Compound, Space group, Method, Remark, Result
ScMg2Ga6, P6/mmm, r2SCAN meta-GGA, -, calculated band gap 0.00 eV
Ni6CuSb, "P-6m2, No. 187", r2SCAN meta-GGA, "metallic, and in good metals electrons carry most of the heat", bulk/shear modulus ratio 2.63; longitudinal speed of sound 5.48 km/s; shear-wave speed cs 2.75 km/s; Debye sound velocity vD 3.09 km/s; Debye temperature (ΘD) 405 K; minimal lattice thermal conductivity (k_min) 1.2 W/(m K)
Ti3V13, "Amm2, No. 38", r2SCAN meta-GGA, -, average Bader volume per Ti atom 12.4 Å^3; average Bader volume per V atom 15.0 Å^3
RbMgInF6, "Imma, No. 74", r2SCAN meta-GGA, -, unsigned quadrupole coupling constant (QCC) of Mg 8.47 MHz; frequency of the uppermost Mg NQR line 2.54 MHz; electric field gradient Vzz at In -6.59 ×10²¹ V/m²; asymmetry parameter of the electric field gradient at In 0.95; unsigned quadrupole coupling constant (QCC) of In 123 MHz; frequency of the uppermost In NQR line 18.9 MHz
Mn14FeCo, "P4/mmm, No. 123", r2SCAN meta-GGA, -, incompressibility 72 GPa
MgPd9Cu2, "P4/mmm, No. 123", r2SCAN meta-GGA, -, ħω_p 5.41 eV; rms electron group velocity at EF 3.87 ×10⁵ m/s; figure of merit ρ0λ 8.16 ×10⁻¹⁶ Ω m²; minimum plasma energy ħω_p 5.06 eV; ħω_p (max) 5.58 eV; resistivity × MFP along the best axis 7.76 ×10⁻¹⁶ Ω m²
CaLa2Ni, Cmcm, r2SCAN meta-GGA, -, real part of the relative permittivity at 633 nm -2.7; imaginary part of the dielectric constant at a wavelength of 633 nm 19
C17H12BrNO, "P-1, No. 2", r²SCAN+rVV10, -, single-crystal elastic constant C11 23.9 GPa; single-crystal elastic constant C12 12.4 GPa; single-crystal elastic constant C13 4.6 GPa; single-crystal elastic constant C22 14.3 GPa; single-crystal elastic constant C23 5.8 GPa; single-crystal elastic constant C33 38.2 GPa
Mn2FeTi3(PO4)6, R3, r²SCAN+U, -, "3p orbital population per P atom (occupied states) 1.0; phosphorus 3p band centre (filled states only, valence band top at zero) -7.71 eV; 2p orbital population per O atom (occupied states) 5.0; oxygen 2p band centre (filled states only, valence band top at zero) -5.49 eV"
Zr2Cu2Zn15, "R-3m, No. 166", r2SCAN meta-GGA, -, E_form -0.19 eV/atom
InZrSe2, P-3m1, r²SCAN+rVV10, -, calculated band gap 0.00 eV
Sn5Te6, "R-3m, No. 166", r²SCAN+rVV10, -, incompressibility 36 GPa
Mn4CrS8, "R-3m, No. 166", r2SCAN meta-GGA, -, on-site magnetic moment m_Cr 2.99 Bohr magnetons
Rh5Ir, "Amm2, No. 38", r2SCAN meta-GGA, -, ρλ along the worst axis 6.10 ×10⁻¹⁶ Ω m²
ScTiNiIr, "F-43m, No. 216", r2SCAN meta-GGA, -, E_form -0.72 eV/atom
CrRuIr2, "P4/mmm, No. 123", r2SCAN meta-GGA, -, imaginary part of the dielectric constant due to interband transitions at 3 eV 32; imaginary part of the dielectric constant due to interband transitions at 5 eV 6.7